Calculated properties

We ran PBE on Ta$_{3}$V$_{7}$Si$_{6}$ (P$\bar{6}$2m) (remark: doubtful: it includes the strain energy of another functional's geometry) and found that its formation energy from the elements is -0.57 eV/atom.